First-principles data

| formula | case | theory | remark | Ru–O separation at the saddle point for the bond that forms [angstrom] | Ru–C separation at the saddle point for the bond that breaks [angstrom] | minimum possible magnitude of the transition state's imaginary frequency [cm⁻¹] |
|---|---|---|---|---|---|---|
| methyl-terminated amorphous SiO2 with residual OH (2.8 Si-CH3 and 1.4 OH per nm²), a model of SiOCH | reaction Ru(dmbd)(CO)3 → Ru(dmbd)(CO)2* + CO (Ru(dmbd)(CO)3 = tricarbonyl(2,3-dimethylbutadiene)ruthenium), 1.45 nm² cell | r²SCAN+rVV10 | one patch of a glass that a learned potential made; the slab may have a lower form | 2.64 | 2.55 | 97 |